Calculated properties

crystal, space group, case, method, remark, result
breakdown of CC(O)CC(C)O already adsorbed on molybdenum (321) into CC(O)CCO* and adsorbed C, -, -, harmonic transition-state theory on rev-vdW-DF2, this method missed its lab check on barriers, "log10 k_fwd (s⁻¹) at 200 °C 1.9; log10 k_fwd (s⁻¹) at 300 °C 3.9; log10 k_fwd (s⁻¹) at 400 °C 5.3; log10(k_rev/s⁻¹) at 300 °C, per site at unit coverages 2.6"
"yttrium and germanium co-doped monoclinic Hf₀.₅Zr₀.₅O₂ (P21/c) on 12.5% and 6.25% of cation sites respectively, with 3.12% of O sites vacant for charge compensation", -, "zero external stress, random alloy modelled by one Hf₁₃Zr₁₃Y₄Ge₂O₆₂ SQS", r2SCAN+rVV10, -, "average clamped static dielectric constant 17.8; smallest principal static relative permittivity, strain-clamped 15.2; middle eigenvalue of the static dielectric tensor at fixed strain 18.4; highest principal static k value at fixed strain 19.6"
reaction Si3H8* + Cl* → SiH3SiH2SiH2* + HCl* on Mo/Si-terminated tetragonal MoSi2(110), -, -, r2SCAN+rVV10//rev-vdW-DF2, the same calculation in rev-vdW-DF2 missed its lab check; an adsorbate has partly split, energy barrier measured from the isolated adsorbed reactants 1.21 eV
monoclinic HfO2, P21/c, "Co on Hf's site, net spin 4 μB at charge -1 and 3 μB at charge -2", HISS, "from an extrapolated curve; such barriers missed their lab check, and real ones can be far lower", "classical electron trapping barrier from configuration-coordinate potential energy curves, defect charge -1 before capture 2.25 eV"
hydroxylated (101) surface of α-cristobalite SiO₂ with 4.9 single silanol groups nm⁻², -, "etch step (*O)3SiF + HF(g) + HF(g) → (*O)2SiF2 + *OH + HF(g) (HF breaking the Si-O back bond, with a second HF as the proton's relay), in-plane supercell area: 1.63 nm2", r2SCAN+rVV10, -, new Si–F bond length in the product 1.58 angstrom; new O–H bond length in the product 0.96 angstrom
gas-phase reaction Sc(NiPr2)3 → ScH(NiPr2)2 + iPrN=CMe2, -, -, ωB97M(2)//PBE0-D3(BJ), not checked against measurements; the saddle lies below the separated products, one-step enthalpic barrier at 298 K 89.6 kJ mol⁻¹
In in place of one Ta atom 0.8 Å below the Si-terminated TaSi2(10-12) surface, -, In relaxes off the site, BEEF-vdW on rescaled rev-vdW-DF2 geometries, the same calculation in rev-vdW-DF2 missed its lab check on pure metals, substitution energy E_sub with InH₃ gas minus 3/2 H₂ as the In reservoir and solid Ta as the Ta reservoir -0.51 eV; segregation energy relative to the equivalent site 4.2 Å below the surface (negative if this site is favored) -3.13 eV
"atomic Cl adsorbed on Si(100)-(2×1), with one Cl on each dimer atom", -, surface coverage 0.85 /nm², rev-vdW-DF2//r2SCAN+rVV10, not checked against measurements; a bond of the surface opens, binding energy to the surface (negative if bound) -1.57 eV; adsorption energy with respect to 1/2 Cl₂(g) -0.15 eV
amorphous In-Zn-O with In:Zn = 2:1, -, "In atom (bonded to 5 O at 2.12 to 2.15 Å), no defects, quench #2", HSE06 on r2SCAN geometries, "such values missed their lab check, which had only other elements; a learned potential made the glass", ¹¹⁵In NMR quadrupolar coupling parameter C_Q -123 MHz
elemental ruthenium, -, -, RPBE + Boltzmann transport, -, "electron-phonon resistivity at 673 K along [100] 18.5 micro-ohm cm; ρph along the c axis at 673 K 14.2 micro-ohm cm; phonon-limited electrical resistivity at 673 K, averaged over directions 16.8 micro-ohm cm"
HfZrO4, P21, "C on Zr's site, an ordered alloy", DFT (r2SCAN), -, Bader charge on C for defect charge state q = +4 2.34 e; Bader charge on C for defect charge state q = +3 2.31 e; Bader charge on C for defect charge state q = 0 2.32 e; Bader charge on C for defect charge state q = -2 1.21 e; Bader charge on C for defect charge state q = -3 0.62 e; Bader charge on C for defect charge state q = -4 0.24 e
aluminium, Fm3̄m, "under uniaxial tension along [211], all other stress components relaxed", DFT (r2SCAN), past the first instability in r2SCAN, smallest aluminum–aluminum separation at maximum stress between atoms that were neighbours at zero strain 2.75 angstrom; longest Al–Al bond length at peak stress (bonds as defined in the unstrained crystal) 3.18 angstrom
cubic yttrium sesquioxide, Ia3̄, "O self-interstitial, charge state +2", DFT (r2SCAN), -, "net Bader charge of one oxygen atom located 3.1 Å from the centre of the defect -1.46 e; net Bader charge of one oxygen atom located 3.2 Å from the centre of the defect -1.46 e; net Bader charge of one oxygen atom located 3.3 Å from the centre of the defect -1.47 e; net Bader charge of one yttrium atom located 3.4 Å from the centre of the defect 2.20 e; O Bader charge (mean of 2 atoms, 3.5 Å from defect centre) -1.46 e; net Bader charge of one oxygen atom located 3.6 Å from the centre of the defect -1.47 e"
cobalt metal, Fm3̄m, "one oxygen atom captured by a single vacancy, ferromagnetic, O with 5 Co neighbors, vacancy formation included, O referenced to gas-phase O₂", r2SCAN on rescaled RPBE geometries, not checked against measurements; this functional tends to overestimate metals' moments, solution energy E_sol excluding zero-point energy 0.36 eV; heat of solution with the ZPE correction calculated in RPBE 0.38 eV
wet-etch step in which aqueous H₂O₂ breaks the Hf-O bond of the HfO₂ cluster model Hf(OH)₂F-OHf(OH)₃ while keeping its own O-O bond, -, "explicit solvation by 3 further H2O, 1 mol dm⁻³ etchant, mechanism in which the metal first coordinates the new ligand", ωB97M-V/SMD//B3LYP-D4, "this method missed its lab check; includes the metal's uptake of water; the metal may hold too few waters; forms with a further bridge, which can be much lower, were left out", "ΔEel(separated reactants → reactant complex) -137.2 kJ mol⁻¹; Eel(INT1, bond intact, new non-water group on the metal) − Eel(separated reactants) -151.9 kJ mol⁻¹; electronic energy ΔE of the second TS (transfer of H) measured from the separated reactants -146.8 kJ mol⁻¹; ΔE_elec (separated reactants → Int2, bond intact, new metal-bound group other than H2O) -188.9 kJ mol⁻¹; third transition-state electronic energy for 2 hydrogen transfers, referenced to infinitely separated reactants -118.5 kJ mol⁻¹; electronic energy of the third intermediate relative to the separated reactants (with the bond whole and a new group other than water on the metal) -134.0 kJ/mol"
a-Al₂O₃ (7.2 OH/nm²), -, "reaction O-H* + MoCl5 → O-MoCl4* + HCl at a full inhibitor layer of ethanethiol (bound by EtSH + OH* → C2H5S* + H2O; 4.5 per nm²), less one molecule per cell,, 1.11 nm² periodic slab model", optB88-vdW//r2SCAN+rVV10, not checked against measurements; one patch of a glass that a learned potential made; the slab has a lower form, "apparent activation energy relative to the separated reactants -0.76 eV; ΔE‡ (from the adsorbed state) 0.79 eV; change in transition-state energy due to the inhibitor (inhibited − uninhibited, most favorable site on each) 0.47 eV; reaction energy to the adsorbed products, relative to the separated reactants -1.46 eV; reaction energy from the separated reactants to the separated products -1.19 eV"
amorphous InGaZnO4 of low density (4.75 g/cm³), -, "H atom (neighbours In at 1.75 Å (which has 4 O), Zn at 1.76 Å (3 O); nearest O at 2.73 and 2.77 Å; H at 2.00 Å) at an O vacancy holding two H (charge 0; as two H on metals; the missing O was bonded to 1 In, 1 Ga and 1 Zn; nearest metals Ga at 2.0 Å, Zn at 2.2 Å, In at 2.2 Å, Ga at 3.0 Å and Zn at 3.7 Å)", HSE06 on r2SCAN geometries, "such values missed their lab check, which had only other elements; a learned potential made the glass", electric quadrupole coupling constant C_Q of the ²H nucleus 0.065 MHz; ηQ 0.48
4H-carborundum, -, "Si-site vacancy paired with a Cl dopant on a C site, 4H, q = -1, Si site (4 × C at 1.88–1.89 Å) + C site (4 × Si at 1.88–1.90 Å)", DFT (r2SCAN), such values missed their lab check; the frozen core may make Si's shifts 10 to 20% too large, "initial-state Si 2p core-level shift (CLS, binding-energy scale) from pristine bulk for one atom in the shell 3.7 Å from the defect center, higher in value of the shell's 2 site classes -0.89 eV"
Re single atom on free-standing graphene with a V_C defect whose 3 nearest-neighbour atoms are substituted by N, -, -, RPBE on r2SCAN+rVV10 geometries, the same calculation in r2SCAN+rVV10 missed its lab check; a lower state that displaces an atom of the sheet isn't counted, ΔE_min (ref. adatom on pristine sheet) -4.15 eV
SnHCl₂⁻ formation by electron attachment to gas-phase SnH₂Cl₂ with loss of a neutral hydrogen atom, -, -, r2SCAN-D4//ωB97X-D3(BJ), not checked against measurements, 0 K thermochemical limit for the reaction -0.26 eV
reaction Rh(Cp)* + O* → Rh(cyclo[CCHCHCHCH])* + OH* on Rh(211), -, -, rev-vdW-DF2, -, "C-H separation at the saddle point for the dissociating bond 1.38 angstrom; d(H–O) at the transition state for the incipient bond 1.21 angstrom; imaginary frequency of the transition state (magnitude, rigid slab) 1310 cm-1; transition-state net Bader charge of the adsorbate -0.50 e; zero-point energy contribution to the forward activation barrier -0.12 eV"
C on O's site in a stack of amorphous HfO₂ between TiN(001) electrodes with 5.2 more O per nm², -, "in the interfacial atomic layer of the electrode at interface 1, 1 Hf and 1 Ti nearest neighbours, areal density 8.6×10¹³ cm⁻²", DFT (r2SCAN), one site in one model; the defect moves or rebonds away from this site; includes a wider rearrangement of the stack; not checked against measurements, "defect formation energy (DFE) at the electrode's EF, w.r.t. C(graphite) and molecular O₂ 5.88 eV"
"Si₃N₄ (amorphous, 4.3 NH₂ + 4.3 NH per nm²)", -, "Si atom (bonded to 3 Cl and Si, and to N of the surface) of intact adsorbed Si2Cl6, at a coverage of 0.86/nm²", r2SCAN on r2SCAN+rVV10 geometries, "one small patch, and a learned potential made the glass; the surface is metastable, as it has a lower form", "ground-state Bader charge of Si 2.37 e; QTAIM charge of Si in the presence of the core hole, including the hole's charge 1.42 e; number of electrons gained by the adsorbate on core-hole formation from Bader analysis, which overestimates the charge transfer 0.32"
gaseous TiCp(OH)2⁻, -, "triplet, anion of: (cyclopentadienyl)dihydroxotitanium", ωB97X-D3(BJ), a ground state's spin is unsure, zero-point vibrational energy 2.929 eV
pristine W(110), -, "surface W atom (bonded to H and 10 W, and to C of the adsorbate; level with the adsorbate-free surface's top heavy atom; one of 4 alike) beside reacted HfCp2Me2 (split into C10H10Hf (on W) and 2 × CH3 (on W)), at a coverage of 0.88/nm²", RPBE ΔSCF on r2SCAN+rVV10 geometries, "its lab check passed, but had no case like this; other products may be lower", Fermi-referenced W 4f7/2 XPS binding energy calibrated to a single measured peak 31.21 eV; EB(W 4f7/2) − EB(substrate W 4f7/2) -0.18 eV
Si (Fd-3m) with Sn on 0.463% of the Si sites (2.3×10²⁰ cm⁻³), -, "periodic array of neutral dopants, at the undoped r2SCAN lattice, no spin-orbit coupling", TASK on r2SCAN geometries, not checked against measurements, "electron–dopant coupling strength (RMS matrix element × cell volume, Δk = 0.39 Å⁻¹, 0.00 eV from the CB edge) 12 eV Å³"
Cu3Au-type Pt₃Zn, -, structure optimized with r2SCAN, LAK, -, average carrier speed at the Fermi level 5.98 ×10⁵ m/s
gas-phase dissociative ionization e⁻ + StBu → (CH3)2CS + CH3⁺ + 2 e⁻, -, parent molecule: tert-butanethiyl radical, B2GP-PLYP-D3(BJ)//ωB97X-D3(BJ), not checked against measurements, 0 K thermochemical limit for the reaction 11.07 eV
disilicon dinitride oxide, Cmc2₁, "H at an interstitial site paired with a N-site vacancy, charge -1, spin 1/2, about C1 symmetry, nucleus: Si with 1 H at 1.54 Å, 1 O at 1.66 Å and 2 N at 1.78 to 1.81 Å, with the most spin", r2SCAN on HSE06 geometries, this charge is never the stable one; the isotropic part lacks core polarization, ²⁹Si Fermi contact term -351 MHz; anisotropic HF interaction constant b for ²⁹Si (defined by A∥ = a + 2b) -24.9 MHz
clean m-ZrO₂(1̄11), -, "Cl atom (bonded to Hf) of intact adsorbed HfCl4, at a coverage of 0.75/nm²", r2SCAN ΔSCF on r2SCAN+rVV10 geometries, "its lab check passed, but had no case like this; partly dissociated, with a bond stretched by over 18%", "Cl 2p3/2 binding energy (referenced to the vacuum level of the adsorbate-free surface, calibrated to one measured line) 203.60 eV"
the reaction CH3CHCH3* → CH3CCH3* + H* on Si-terminated C54-TiSi2(111), -, -, RPBE//rev-vdW-DF2, not checked against measurements, reaction energy for separately adsorbed reactants and products 0.80 eV
"Cu native-oxide surrogate, Cu₂O(100) with 5.6 bridging OH per square nanometer", -, "reaction O-H* + Ru(cymene)(chd) → O-Ru(chd)(cymene·H)* (Ru(cymene)(chd) = (1,3-cyclohexadiene)(p-cymene)ruthenium), 1.43 nm² periodic slab model", r2SCAN+rVV10, this method missed its lab check on barriers; a lower path may exist, apparent activation energy relative to the separated reactants 0.55 eV